{"compound": "film of V(111) (Im-3m) on Sr(0001) (P63/mmc)", "method": "r2SCAN+rVV10", "work of separation [J/m²]": 2.08, "shortest distance across [Å]": 3.31, "contact potential [eV]": 1.14}